DFT (PBEsol) run on Al2Zr2Zn in I4/mmm (remark: without LO-TO splitting) finished: highest phonon wavenumber at q = 0 (without LO–TO splitting) = 310 cm-1
MACE-MPA-0 (machine-learned potential) run on matlockite-type BiOBr (remark: doubtful: it relaxed to a cell whose proportions differ from the given one's by over 8%) finished: lowest Γ-point phonon frequency excluding acoustic modes (imaginary reported as negative) = 41.77 cm-1
SCAN+rVV10 run on AgAlS2 in #156, -0.5% equibiaxial strain in (10-10) finished: energy relative to the unstrained structure = 0.602 meV/atom, mean in-plane normal stress in the tension-positive convention = -0.982 GPa
DFT (PBEsol) run on In3Al2P4As in #160 (remark: without LO-TO splitting) finished: highest phonon wavenumber at q = 0 (without LO–TO splitting) = 437 cm-1
DFT (r2SCAN) run on RuCuP in #216 finished: formation energy from the elements = -0.3 eV atom⁻¹
DFT-LDA run on SrAg2GaSn in #44 finished: mean density of states in a window of roughly ±0.2 eV centred on EF = 0.468 states/eV per atom
PET-OMAD-S (machine-learned potential) run on In4PAs2Sb in #115 (remark: without LO-TO splitting) finished: highest phonon wavenumber at q = 0 (without LO–TO splitting) = 291 cm-1
DFT (r2SCAN) run on Rb2PdH6 in #225, +1.6% [110] uniaxial strain finished: lowest Γ-point phonon frequency excluding acoustic modes (imaginary reported as negative) = 74.26 cm-1, one-third of the trace of the high-frequency dielectric tensor = 2.650, orientationally averaged refractive index in the long-wavelength limit = 1.628